Computed values

gaseous GaCl3(AsH3)⁻, doublet, in loosely held pieces, anion of: (arsine)trichlorogallium | ωB97X-D3(BJ) | stockholder (Hirshfeld) charge on Ga 0.15 e | least positive chlorine partial atomic charge (Hirshfeld) -0.36 e | most positive Hirshfeld charge on a single Cl atom -0.34 e | Ga Hirshfeld spin population 0.69 | Hirshfeld spin population per Cl atom 0.10
dissociation step *CH$_{3}$C(C)C → *CH$_{3}$CC + *C on the (111) facet of Ir | optB88-vdW//rev-vdW-DF2 (remark: not checked against measurements) | surface reaction energy ΔE, each adsorbate in its own cell 0.10 eV